| Compound | Space group | System | Method | Result |
|---|---|---|---|---|
| Sr4SnSe5 | I4 | (110) surface, ending in half a plane of SnSe over SrSe | r2SCAN+rVV10 | Δz of surface Sn (positive away from the slab center) -0.26 Å; Δz of surface Se (positive away from the slab center) -0.05 Å |
| Ba5SrMg4 (101) | #123 | terminated by Mg over Ba and Mg | DFT (r2SCAN) | specific surface energy 0.49 J/m² |
| ordered inverse spinel manganese orthotitanate (100) | - | terminated by half a layer of O over 2 Mn, from the bulk band edges | hybrid DFT (HSE06) | ionization energy 4.70 eV |
| La2Pt3CuSi4 | P-4m2 | (112) surface, ending in PtSi over La2PtCuSi2 | DFT (r2SCAN) | Δz of surface Si (positive away from the slab center) -0.23 Å; Δz of surface Pt (positive away from the slab center) -0.34 Å |